Calculated properties

With r2SCAN+rVV10, we obtain for a Si atom (bonded to 4 Cl, and to N of the surface) of intact adsorbed SiCl4 on bare β-Si3N4(0001) (coverage 0.67 per nm²) (remark: the surface is metastable, as it has a lower form; at best metastable, as a reacted form is lower) a smallest bonded Si–Cl distance of 2.09 Å, a maximum bond distance r_max(Si–Cl) of 2.28 Å, a Si–N bond length to the surface of 1.72 Å and a height along the surface normal, measured from the adsorbate-free slab's topmost heavy atom of 1.5 Å.